r²SCAN predicts that Y6AsP2Se3 (C2/m) has an elastic constant C46 of -9.1 GPa.

r2SCAN+rVV10 predicts that monoclinic Rb₂Cd₂PdBr₈ (#12) has a calculated E_g of 1.78 eV.

r2SCAN shifted to the HSE06 gap predicts that tetragonal GdDyCu₂O₂S₂ (#99) has a long-wavelength index of refraction of 2.50, a high-frequency dielectric constant of 6.27, an index of refraction at 589 nm of 2.64, an optical anisotropy Δn in the long-wavelength limit of 0.100, a birefringence at 589 nm of 0.134 and a direct absorption onset at α = 1 μm⁻¹ of 2.78 eV.

r²SCAN predicts that Ta (Pm-3n) has a rigidity modulus of 69.9 GPa, a tensile modulus of 188 GPa, a Poisson's ratio of 0.35, a ρ_calc of 16.2 g/cm3, a bulk modulus of 206 GPa and an A^U of 0.13. Experiment gives Ta (Im-3m) a Young's modulus of 186 GPa (bulk), a density of 16600 kg/m³ (at STP) and a bulk modulus of 200 GPa (300 K). Experiment gives Ta (bcc, Im-3m) a shear modulus of 69.2 GPa and a Poisson's ratio of 0.342.

r²SCAN predicts that Rb2Ga3 (I4/mmm) has an electron effective mass of 0.25 m0.

r²SCAN gives orthorhombic RbSb(SO₄)F₂ (#33) a density of states effective mass for electrons of 8.4 m0, an effective density of states in the conduction band at 300 K of 6.1e+20 per cm³, an energy distance from the lowest conduction band to the next of 0.00 eV, an effective mass (holes) of 2.8 m0, a valence-band density-of-states effective mass of 3.3 m0 and a valence-band effective DOS at 300 K of 1.5e+20 per cm³.

r2SCAN+SOC gives hexagonal strontium sulfate (SrSO₄) (#181) a spin-orbit-induced spin splitting in the valence band of 0.00 meV and a spin-orbit-induced spin splitting in the conduction band of 0.00 meV.

r²SCAN gives orthorhombic Sc₂TiO₅ (#63) an electron effective mass along [100] of 1.9 m0, an electron effective mass along b of 7.2 m0 and a m_e*[001] of 20 m0.

HSE06 predicts that rhombohedral CsTcF₆ (#166) has a calculated E_g of 1.96 eV.

r²SCAN gives CsEuO2 (P63/mmc) a number of electrons in occupied 2p states per O atom of 5.0 and a centroid of the occupied O 2p PDOS (E_VBM = 0) of -2.13 eV.

r²SCAN gives BaRhZn2Ge (P4/mmm) an average net Bader charge per Ba atom of 1.15 e, an average net Bader charge per Rh atom of -0.94 e, an average net Bader charge per Zn atom of 0.05 e and an average net Bader charge per Ge atom of -0.31 e.

r²SCAN gives HfNiPd2 (P4/mmm) an elastic constant C11 of 289 GPa, an elastic constant C12 of 152 GPa, an elastic constant C13 of 146 GPa, an elastic constant C33 of 299 GPa, an elastic constant C44 of 98.8 GPa and an elastic constant C66 of 123 GPa.

r²SCAN predicts that tetragonal Tl₂Cu₂TiS₄ (#132) has a calculated E_g of 1.20 eV.

r²SCAN predicts that orthorhombic Ca₅TiN₄F₂ (#38) has an electric field gradient (EFG) V_zz at titanium nuclei of -0.99 ×10²¹ V/m², an asymmetry parameter of the electric field gradient at Ti of 0.27, a magnitude of C_Q(Ti) of 5.93 MHz, a max. NQR freq. (Ti) of 1.26 MHz, an electric field gradient (EFG) V_zz at fluorine nuclei of -0.88 ×10²¹ V/m² and an asymmetry parameter of the electric field gradient at F of 0.62.

r2SCAN+rVV10 shifted to the HSE06 gap gives orthorhombic C₅H₅Br₂N₃ (#60) a long-wavelength index of refraction of 1.91, a high-frequency dielectric constant of 3.67, an index of refraction at 589 nm of 1.99, an optical anisotropy Δn in the long-wavelength limit of 0.047, a birefringence at 589 nm of 0.030 and an Abbe no. of 16.

r²SCAN gives tetragonal YTiTaIr₂ (#119) a density of states at the Fermi energy of 0.66 per eV per atom.

r²SCAN gives monoclinic Zr₂CuGa₃ (#8) a plasma energy of 3.28 eV, a v_F,rms of 4.58 ×10⁵ m/s, a ρλ of 21.5 ×10⁻¹⁶ Ω m², a minimum plasma frequency of 2.59 eV, a largest principal value of ω_p of 3.97 eV and a figure of merit ρλ along the optimal transport axis of 14.9 ×10⁻¹⁶ Ω m².

r²SCAN predicts that La2AgIn7 (P4mm) has an interband ε_2 at 0.5 eV of 85, an interband ε_2 at 0.75 eV of 62, an interband ε_2 at 1 eV of 52, an interband ε_2 at 1.25 eV of 37, an interband ε_2 at 1.5 eV of 33 and an interband ε_2 at 2 eV of 28.

r²SCAN predicts that Gd2O2(CO3) (Ama2) has a magnetization M of 0.00 μB/atom.

r2SCAN+rVV10 gives rhombohedral Na₄NdHo₃Te₈ (#166) a d_NN(Ho–Te) of 3.07 angstrom, a d_NN(Nd–Te) of 3.14 angstrom and a d_NN(Na–Te) of 3.16 angstrom.

r²SCAN predicts that hexagonal Ca₄Au₉Al₁₃ (#187) has a L* value of 80, a CIE a* of 8, a CIE b* of 8 and a C* of 11.

r²SCAN predicts that orthorhombic potassium tetrafluorogallate (KGaF₄) (#62) has an average atomic basin volume of potassium from Bader analysis of 18.9 Å³, an average atomic basin volume of gallium from Bader analysis of 6.5 Å³ and an average atomic basin volume of fluorine from Bader analysis of 14.7 Å³.

r²SCAN gives monoclinic Cu₂RhO₂(SeO₄) (#15) a rigidity modulus of 36.9 GPa, a tensile modulus of 102 GPa, a Poisson's ratio of 0.38, a ρ_calc of 6.07 g/cm3, a bulk modulus of 136 GPa and an A^U of 3.7.

HSE06 gives La2Pt4Sb3As (P-4m2) a calculated band gap in the presence of spin-orbit coupling of 0.00 eV.